Computed values

HSE06 hybrid DFT run on Si, B substitutional, charge -1 finished: d_B–Si (4 nearest Si) = 2.09 Å, spring constant along the B–Si axis for each of the 4 nearest Si atoms = 6.4 eV/Å²